Crystal & Symmetry & Functional & Result \\
\hline
Zn2GaAl6 & #12 & r2SCAN & mean atomic volume 16.4 A^3/atom \\
BaCaB2O5 & #14 & r2SCAN + spin-orbit coupling & valence-band spin splitting 0.00 meV; VB spin-splitting coefficient α 0.00 eV Å; magnitude of the conduction-band spin splitting 0.00 meV; spin-splitting parameter α of the conduction band 0.00 eV Å \\